Computed values

Sr2Pt3O8 (space group R-3m) | DFT (PBE) | theoretical density: 7.732 g/cm³ | mean nearest-neighbor separation: 2.109 Å | cell length a: 6.395 Å | c-axis lattice parameter: 16.16 Å | average bond length from Sr to its 6 closest atoms: 2.493 Å
wurtzite AlSb (10-10) surface (space group P6_3mc, hexagonal), 3.8 Å slab | HSE06@PBE | theoretical minimum direct band gap: 2.716 eV [experiment: bulk AlSb (phase not stated): smallest direct gap = 2.3 eV (0 K, at zone centre)]